PBEsol run on ReFePt in P3m1 (remark: not the ground state) finished: theoretical density = 17.96 g/cm3, mean nearest-neighbour distance = 2.554 Å, a-axis length = 2.689 Å, c lattice constant = 6.453 Å, avg. NN distance at the Pt site (12 neighbors) = 2.709 Å
optB86b-vdW run on Mg3HgS3Te in Pmm2, orthorhombic (remark: doubtful: it includes the strain energy of another functional's geometry) finished: E_form = -1.09 eV atom⁻¹
PBEsol run on Rb2HgTe in Fm-3m finished: calculated VBM–CBM gap = 1.95 eV
PBEsol run on Cd4S3Se in I4/mmm, +2% uniaxial strain along [100] finished: average volume per atom = 20.5 A^3/atom
LDA run on CuAg3Ge2S4Te2 in P1 (remark: doubtful: it includes the strain energy of another functional's geometry) finished: E_form = -0.20 eV atom⁻¹
r2SCAN+SOC run on Si4GeSn3 in P2, monoclinic, +2.4% uniaxial strain along [001] finished: average volume per atom = 25.8 A^3/atom
WC run on CdBi2PbO6 in R3, rhombohedral finished: effective mass of electrons = 2.95 m0
LDA run on Ta3Cr in Pm-3n, cubic (remark: doubtful) finished: average volume per atom = 16.0 A^3/atom
rMS-RPBEl run on Sc6In4AlGa in I4/mmm finished: calculated VBM–CBM gap = 0.00 eV
r2SCAN-L run on RbBrF2 in R-3m finished: average volume per atom = 26.7 A^3/atom
r2SCAN run on Mo2AuC in R-3m, rhombohedral, on the lattice of Nb2AuC finished: mean nearest-neighbour distance = 2.345 Å, avg. NN distance at the Mo site (3 neighbors) = 2.130 Å
r2SCAN run on half-Heusler ZrPtSn, +3% uniaxial strain along [001] (remark: without LO-TO splitting) finished: highest phonon wavenumber at q = 0 (without LO–TO splitting) = 193 cm^-1
LDA run on GaGe2Sb in I-42d, tetragonal finished: density of states N(E) averaged over approximately EF ± 0.2 eV = 0.026 states/eV per atom
r2SCAN run on InGa3P3Sb in P3m1, trigonal (remark: without LO-TO splitting) finished: highest phonon wavenumber at q = 0 (without LO–TO splitting) = 365 cm^-1
PET-MAD-S 1.6+D3(BJ) (machine-learned potential) run on Ga4P2AsSb in Pmm2, orthorhombic finished: bulk modulus B0 = 68 GPa
SevenNet-l3i5 (machine-learned potential) run on Ba2CuO2F in R-3m, rhombohedral finished: E_form = -2.39 eV atom⁻¹
PBEsol run on Cd2HgZnSe3S in Pmm2, orthorhombic finished: E_form = -0.51 eV atom⁻¹
PBEsol run on YMgGa in P63mc, hexagonal, at 4 GPa finished: lowest zone-center optical phonon frequency (negative if imaginary) = 61.43 cm^-1
BEEF-vdW run on GaB3N4 in P-43m finished: empirical Vickers hardness estimate = 34.92 GPa, aggregate compressional wave velocity VP = 11.57 km s⁻¹, S-wave velocity of the polycrystalline material = 7.171 km s⁻¹, elastic-constant Debye temperature TD = 1214 K
rVV10 run on Hf2SnSe4Te2 in P3m1 finished: lowest zone-center optical phonon frequency (negative if imaginary) = 13.95 cm^-1
PBEsol run on CaO2 (calcium peroxide) in Immm, orthorhombic finished: bulk modulus B0 = 102 GPa
r2SCAN run on In2GaAl2N5 in Imm2, orthorhombic finished: average volume per atom = 12.5 A^3/atom
r2SCAN run on CoNi3Ga4Ge4 in I-42m, tetragonal finished: theoretical density = 7.757 g/cm3, mean nearest-neighbour distance = 2.459 Å, a-axis length = 5.625 Å, c lattice constant = 10.88 Å, average nearest-neighbor distance around Co (CN = 12) = 2.584 Å, average nearest-neighbor distance around Ni (CN = 12) = 2.593 Å
PBEsol run on La2SeSPo in Cm, monoclinic finished: theoretical density = 6.367 g/cm3, mean nearest-neighbour distance = 2.984 Å, average nearest-neighbor distance around S (CN = 4) = 2.879 Å, average nearest-neighbor distance around Se (CN = 4) = 2.880 Å
HSE06 run on Ag5Cu3 in P4/mmm, tetragonal, -0.75% uniaxial strain along [110] finished: density of states N(E) averaged over approximately EF ± 0.2 eV = 0.223 states/eV per atom, strain energy = 0.251 meV/atom, axial stress under uniaxial loading (tensile positive) = -0.643 GPa
PBEsol run on cubic zinc telluride, +2.25% shear strain between [001] and [110] finished: strain energy = 1.421 meV/atom, shear component of the stress tensor = 0.728 GPa
r2SCAN run on WPt in Pmma, orthorhombic finished: E_form = -0.24 eV atom⁻¹
PBEsol run on Cd3Ga3Sb3Se2S in Cm, monoclinic (remark: doubtful: it relaxed to a cell whose proportions differ from the given one's by over 8%) finished: E_form = -0.35 eV atom⁻¹
RS-DDH run on AlSnTe3 in P-31m, trigonal, +2% biaxial strain in the (0001) plane finished: calculated lowest direct band-gap energy E_dir = 1.065 eV
HSE12s run on Zr2PdPtCu2In2 in P-4m2, tetragonal finished: average volume per atom = 17.2 A^3/atom
HSE12+SOC run on LuMo5 in P4/mmm, tetragonal, +1% uniaxial strain along [100], other dimensions held finished: calculated VBM–CBM gap = 0.00 eV
PBEsol run on Pt7Ga in Fm-3m, cubic finished: intrinsic resistivity at 300 K = 19.9 micro-ohm cm